{"formula": "triclinic V2Ni5Pt2", "sg": "P-1, no. 2", "xc": "r²SCAN", "mean net atomic charge of V from Bader analysis [e]": 1.19, "mean net atomic charge of Ni from Bader analysis [e]": -0.12, "mean net atomic charge of Pt from Bader analysis [e]": -0.88}
{"formula": "trigonal ZrMn2C2", "sg": "P-3m1, no. 164", "xc": "r²SCAN", "mean net atomic charge of Zr from Bader analysis [e]": 1.79, "mean net atomic charge of Mn from Bader analysis [e]": 0.76, "mean net atomic charge of C from Bader analysis [e]": -1.65}
{"formula": "triclinic FrCe2Br8", "sg": "P-1, no. 2", "xc": "r2SCAN+U", "mean net atomic charge of Fr from Bader analysis [e]": 0.90, "mean net atomic charge of Ce from Bader analysis [e]": 2.07, "mean net atomic charge of Br from Bader analysis [e]": -0.63}
{"formula": "CuAlTiS4", "sg": "Imma", "xc": "r²SCAN", "mean net atomic charge of Cu from Bader analysis [e]": 0.62, "mean net atomic charge of Al from Bader analysis [e]": 2.36, "mean net atomic charge of Ti from Bader analysis [e]": 1.87, "mean net atomic charge of S from Bader analysis [e]": -1.21}
{"formula": "tetragonal YSc4Mg", "sg": "P4/mmm, no. 123", "xc": "r²SCAN", "mean net atomic charge of Y from Bader analysis [e]": 0.53, "mean net atomic charge of Mg from Bader analysis [e]": -0.70}
{"formula": "Nb6MoIr", "sg": "Amm2", "xc": "r²SCAN", "mean net atomic charge of Nb from Bader analysis [e]": 0.42, "mean net atomic charge of Mo from Bader analysis [e]": -0.57, "mean net atomic charge of Ir from Bader analysis [e]": -1.97}
{"formula": "trigonal Sc4Rh2Pd3", "sg": "P-3m1, no. 164", "xc": "r²SCAN", "mean net atomic charge of Sc from Bader analysis [e]": 1.57, "mean net atomic charge of Rh from Bader analysis [e]": -1.43, "mean net atomic charge of Pd from Bader analysis [e]": -1.14}
{"formula": "orthorhombic Hf3TaN", "sg": "Pmn2_1, no. 31", "xc": "r²SCAN", "mean net atomic charge of Hf from Bader analysis [e]": 0.99, "mean net atomic charge of Ta from Bader analysis [e]": -1.03, "mean net atomic charge of N from Bader analysis [e]": -1.95}
{"formula": "monoclinic YFe2I8", "sg": "C2/m, no. 12", "xc": "r2SCAN+U+rVV10", "mean net atomic charge of Y from Bader analysis [e]": 1.96, "mean net atomic charge of Fe from Bader analysis [e]": 1.03, "mean net atomic charge of I from Bader analysis [e]": -0.50}
{"formula": "Hg2Zn2O2(SO4)2·H2O", "sg": "Pbcm", "xc": "r²SCAN", "mean net atomic charge of Hg from Bader analysis [e]": 1.10, "mean net atomic charge of Zn from Bader analysis [e]": 1.46, "mean net atomic charge of H from Bader analysis [e]": 0.65, "mean net atomic charge of S from Bader analysis [e]": 4.09, "mean net atomic charge of O from Bader analysis [e]": -1.33}
{"formula": "Ba3La3MgTe8", "sg": "R-3m", "xc": "r2SCAN+rVV10", "mean net atomic charge of Ba from Bader analysis [e]": 1.37, "mean net atomic charge of La from Bader analysis [e]": 1.71, "mean net atomic charge of Mg from Bader analysis [e]": 1.65, "mean net atomic charge of Te from Bader analysis [e]": -1.36}
{"formula": "cubic Pt6In2B", "sg": "Fm-3m, no. 225", "xc": "r²SCAN", "mean net atomic charge of Pt from Bader analysis [e]": -0.45, "mean net atomic charge of In from Bader analysis [e]": 1.11, "mean net atomic charge of B from Bader analysis [e]": 0.50}
{"formula": "C17H16ClNO", "sg": "P21", "xc": "r2SCAN+rVV10", "mean net atomic charge of C from Bader analysis [e]": 0.09, "mean net atomic charge of H from Bader analysis [e]": 0.08, "mean net atomic charge of O from Bader analysis [e]": -1.26, "mean net atomic charge of N from Bader analysis [e]": -1.30, "mean net atomic charge of Cl from Bader analysis [e]": -0.26}
{"formula": "monoclinic Ba2Y2O5", "sg": "C2/m, no. 12", "xc": "r²SCAN", "mean net atomic charge of Ba from Bader analysis [e]": 1.49, "mean net atomic charge of Y from Bader analysis [e]": 2.18, "mean net atomic charge of O from Bader analysis [e]": -1.47}
{"formula": "orthorhombic ZrNiZn2", "sg": "Pmmn, no. 59", "xc": "r²SCAN", "mean net atomic charge of Zr from Bader analysis [e]": 1.55, "mean net atomic charge of Ni from Bader analysis [e]": -1.06, "mean net atomic charge of Zn from Bader analysis [e]": -0.24}
{"formula": "Ba2InGe3", "sg": "Cm", "xc": "r²SCAN", "mean net atomic charge of Ba from Bader analysis [e]": 1.21, "mean net atomic charge of In from Bader analysis [e]": -0.28, "mean net atomic charge of Ge from Bader analysis [e]": -0.71}